Calculated properties

amorphous InGaZnO4, Zn atom (bonded to 4 O; 2.46 Å from the defect) at interstitial H (charge +1; as a hydroxyl; nearest metals Zn at 2.3 Å, Zn at 2.5 Å, In at 2.5 Å, In at 2.6 Å and In at 2.8 Å)
functional: HSE06 on r2SCAN geometries
remark: such values missed their lab check; a learned potential made the glass
quadrupole coupling C_Q of ⁶⁷Zn: -23.5 MHz

single gas-phase pair of neutral B and Rb atoms, lowest electronic state found, spin-unrestricted
functional: scalar-relativistic r2SCAN
expectation value of S² (0.9 Å apart): 2.01
expectation value of S² (1 Å apart): 2.02
expectation value of S² (1.1 Å apart): 2.02
expectation value of S² (1.2 Å apart): 2.02
expectation value of S² (1.3 Å apart): 2.03
expectation value of S² (1.4 Å apart): 2.03